First-principles data

When an F atom (bonded to 3 Ru of the surface) of the adsorbed product of the step MoF6 → MoF5* + F* on bare Ru(0001) (coverage 0.99 per nm²) is calculated with PBEsol ΔSCF on r²SCAN+rVV10 geometries (remark: its lab check passed, but had no case like this; the product may have lower forms), the EB(F 1s) (EF = 0, calibrated to one experimental line) is 683.33 eV.
We ran HSE06 ΔSCF on r²SCAN+rVV10 geometries on an O atom (in a molecule with no bond to the surface; bonded to C; one of 6 alike) of intact adsorbed dicobalt hexacarbonyl tert-butylacetylene on amorphous SiO₂ bearing 4.1 OH groups per square nanometer (coverage 0.69 per nm²) (remark: its lab check passed, but had no case like this; one small patch, and a learned potential made the glass; the surface is metastable, as it has a lower form) and found that its binding energy Eb of the oxygen 1s level with respect to the vacuum level of the surface without adsorbates (calibrated to one measured line) is 538.92 eV and its O 1s chemical shift referenced to the substrate's own O 1s line is 0.75 eV.
We ran rev-vdW-DF2 on HfF₄ on TiN(111) capped by 1 ML O in the N lattice sites of the next layer (coverage 1.08 per nm², reacted: split into HfF3 (on O and Ti) and F (on Ti), 1 Hf-F bond opened) (remark: not checked against measurements; an idealized termination; other products may be lower) and found that its energy change on reactive adsorption of the gas-phase molecule (negative if exothermic) is -1.38 eV.
We ran RPBE//rev-vdW-DF2 on CHOH(ads) → COH(ads) + H(ads) on the W(110) surface (remark: not checked against measurements) and found that its reaction energy for separately adsorbed reactants and products is -1.00 eV.
We ran HSE06 on r²SCAN geometries on crystalline Si₃Ge (P-4m2) with 7.5×10²⁰ cm⁻³ of As impurities at 6.25% Ge-site occupancy (ordered alloy, periodic array of neutral dopants, at the undoped r2SCAN lattice, no spin-orbit coupling) (remark: not checked against measurements; the sampled k-points may miss some valleys) and found that its electron Fermi energy (EF − Ec) with the donors replaced by host atoms and their electrons compensated by jellium is 0.409 eV.
We ran DFT-PBEsol on anatase TiO₂:F (4 F replacing O, 1 Ti vacancy, 8-formula-unit cell) (lowest arrangement found, stress-free, space group P2, the ideal anatase cell's axes a ≤ b) (remark: the same calculation in r2SCAN+rVV10 missed its lab check) and found that its a-axis soft-mode frequency is 68 cm-1, its b-axis soft-mode frequency is 68 cm-1, its soft TO mode frequency for E ∥ c is 336 cm-1, its proportion of the ionic dielectric response along a arising from the soft phonon is 0.11, its soft-mode fraction of the ionic dielectric constant along b is 0.11 and its soft-mode fraction of the ionic dielectric constant along c is 0.22.
We ran r²SCAN ΔSCF on r²SCAN+rVV10 geometries on an O atom (in C5HF6O2, which has no bond to the surface; bonded to C; accepting an H bond from O; one of 2 alike) of reacted hexafluoroacetylacetone (enol) (split into C5HF6O2 (with no bond to the surface) and H (on O)) on hydroxylated α-Al2O3(0001), with 15.3 bridging OH per nm² (coverage 0.73 per nm²) (remark: its lab check passed, but had no case like this; other products may be lower) and found that its binding energy Eb of the oxygen 1s level with respect to the vacuum level of the surface without adsorbates (calibrated to one measured line) is 535.84 eV, its O 1s chemical shift referenced to the substrate's own O 1s line is 1.60 eV, its initial-state contribution to the O 1s core-level shift relative to the substrate peak is 1.54 eV and its final-state contribution to the O 1s core-level shift relative to the substrate peak is 0.06 eV.
When tetragonal (P42/nmc) ZrO₂:Y with Y at a cation-site fraction of 12.5% and compensating V_O at an O-site fraction of 3.12% (clamped to the polar phase's (111) plane at -2% biaxial strain, in its own lowest orientation, one quasi-random Zr28Y4O62 cell) is calculated with DFT (LDA) (remark: the same calculation in r2SCAN+rVV10 missed its lab check), the one third of the trace of the static dielectric tensor at fixed strain is 31.4, the static permittivity normal to the film at fixed strain, with its fourfold axis at about 55° to the film's normal is 34.5, the lowest principal static dielectric constant at constant strain is 25.8, the intermediate principal value of the clamped static dielectric tensor is 32.8 and the largest principal static relative permittivity ε^S is 35.6.
When a Si monovacancy (V_Si) in 4H-carborundum (4H polytype, charge -2, spin 1, on the quasi-cubic site of Si, about Cs symmetry, nucleus: Si with 4 C at 1.82 to 1.91 Å, 3.68 Å from the atom with the most spin, mean of 4 alike) is calculated with DD-PBE0 on HSE06 geometries (remark: not fully relaxed; the isotropic part lacks core polarization), the A_iso(²⁹Si) is 12.4 MHz and the ²⁹Si anisotropic hyperfine parameter b (with A∥ = a + 2b) is 0.28 MHz.
When SiHN(C(CH₃)(NCH₃))(CH₃)* → SiN(C(CH₃)(NCH₃))(CH₃)* + H* on the Si-terminated NiSi₂(111) surface is calculated with harmonic transition-state theory on rev-vdW-DF2 (remark: this method missed its lab check on barriers), the log10(k1/s⁻¹), forward step, T = 200 °C is 8.7, the log10(k1/s⁻¹), forward step, T = 300 °C is 9.4, the log10(k1/s⁻¹), forward step, T = 400 °C is 9.9 and the log10 of the backward rate constant in site⁻¹ s⁻¹ at 300 °C and unit coverages is 10.1.
We ran DFT-r2SCAN on an O atom (bonded to 2 In and 2 Ga; 3.61 Å from the defect) at an O vacancy holding one H (charge +1; as H on metal; the missing O was bonded to 1 In and 2 Zn; nearest metals Zn at 1.8 Å, In at 2.2 Å, Zn at 2.3 Å, In at 2.8 Å and Ga at 3.1 Å) in amorphous InGaZnO4 (cooled at 270 K/ps) (remark: not checked against measurements; a learned potential made the glass; includes a lasting rearrangement of the glass; without the cell's charged background, about 0.2 eV higher per unit of positive charge; with the core hole its sign may differ) and found that its initial-state chemical shift of the O 1s binding energy from its mean in the defect-free film is 0.20 eV and its ΔEB(O 1s, initial state) with respect to the same site in the defect-free cell is -0.36 eV.
We ran r²SCAN with HSE06 band edges on In on Ba's site in tetragonal BaTiO3 (space group P4mm) (with the pure elements as reservoirs) (remark: the perfect host is probably unstable at 0 K; not checked against measurements) and found that its E_form (EF at midgap) is 4.54 eV and its most stable charge state with the Fermi level at midgap is 1 e.
We ran PBE0-D3(BJ)/SMD//B3LYP-D4 on the aqueous cleavage of the Ge-Ge bond of Ge(GeH3)(OH)2-GeH3 (a cluster model of germanium) by acid hydrolysis with H3O⁺ (3 further explicit waters, etchant at 1 mol/L, an alternative to the lowest path found, associative path) (remark: this method missed its lab check; probably too high, as the hydronium must stay beside the bond; ωB97M-V's barriers for Ge and SiGe are far above those from measured etch rates) and found that its ΔG‡ at 25 °C (maximum rise in G from the reactants or any prior minimum) is 172.9 kJ mol⁻¹.
We ran transition-state theory on r²SCAN+rVV10 on the reaction MoO2Cl2 → MoOCl2* + O* at a full inhibitor layer of pyridine (bound by pyridine → C5H4N* + H*; 3.8 per nm²) on bare C54-TiSi2(001) (1.57 nm² cell, gas at 10 Pa) (remark: not checked against measurements; a lower path may exist; from a constrained structure, not a true saddle; the rate leaves out the wait in a deeper state, so may be far too fast; the slab has a lower form; the top may be a constrained point on the way into the layer; with estimated vibrations) and found that its base-10 logarithm of the reverse rate coefficient in s⁻¹ at 400 °C is 4.5.
When the gas-phase reaction Ru(C2H5)Cp(CO) + HOSiH2OSiH2OH → RuH(OSiH2OSiH2OH)(C2H5)Cp(CO) (second reactant: a molecular model of a pair of neighbouring silanols; surface modeled: silica) is calculated with PBE0-D3(BJ)//ωB97X-D3(BJ) (remark: not checked against measurements; a proton relay through the neighboring OH wasn't searched, and can be far lower), the activation enthalpy ΔH‡ at 298 K for the singlet pathway from isolated reactants is 67.4 kJ mol⁻¹.
We ran transition-state theory on r²SCAN+rVV10 on H2 adsorbed on β-Si3N4(0001) with 6.0 OH and 6.0 NH per nm², carrying the product of O-H* + Ru(tmm)(CO)3 → O-Ru(CO)3(tmm·H)* (1.50 nm² cell, gas at 10 Pa) (remark: not checked against measurements; the slab has a lower form) and found that its log10 of the equilibrium fractional coverage by the intact molecule at 250 °C, ignoring reactions is -7.7.